r2SCAN+U gives Mn₂Si₃O₈ (No. 81) a formation energy of -2.74 eV atom⁻¹.